First-principles data

Calculations on the Ag_n cluster (n = 4) adsorbed on a 1T-phase HfS2 monolayer (lowest form found, unreacted with the surface) with DFT-PBEsol (remark: the same calculation in r2SCAN+rVV10 missed its lab check) yield a binding energy per atom relative to isolated adatoms (positive = bound) of 0.31 eV, an E_detach (one atom to an isolated adatom) of 0.50 eV, an energy per atom relative to the bulk metal of 1.08 eV, a per-atom atomization energy of the supported cluster, to free atoms and the bare surface of 2.01 eV and an energy cost of dividing into two surface-bound clusters with 2 and 2 atoms of 1.78 eV.
Calculations on the gas-phase reaction GeCl3(NHtBu) → GeCl3(NH2) + Me2C=CH2 with transition-state theory on ωB97M-V//PBE0-D3(BJ) (remark: not checked against measurements) yield a log10 of the high-pressure-limit rate constant in s⁻¹ at 200 °C of -15.6, a log10 of the high-pressure-limit rate constant in s⁻¹ at 300 °C of -10.4 and a log10 of the high-pressure-limit rate constant in s⁻¹ at 400 °C of -6.8.
With DFT-r2SCAN, we obtain for an O atom (bonded to 2 In, 1 Ga and 1 Zn at 1.93 to 2.27 Å) in low-density a-InGaZnO4 (ρ = 5.24 g/cm³) (defect-free, quenched sample 2) (remark: such values missed their lab check; a learned potential made the glass) a C_Q (e²qQ/h) of ¹⁷O of 2.73 MHz and a η (EFG) of 0.80.
With harmonic transition-state theory on r2SCAN+rVV10//rev-vdW-DF2, we obtain for dissociation of adsorbed CH3CHNCH3 into CH3CNCH3* and H* on Al-terminated θ-CuAl2(001) (remark: the same calculation in rev-vdW-DF2 missed its lab check on barriers) a log10 kf(200 °C) in s⁻¹ of 1.9, a log10 kf(300 °C) in s⁻¹ of 4.0, a log10 kf(400 °C) in s⁻¹ of 5.4, a base-10 logarithm of the per-site reverse rate constant in s⁻¹ at 300 °C and unit coverages of 10.5 and a log10 of the reaction probability per gas-surface collision at 300 °C of 0.0.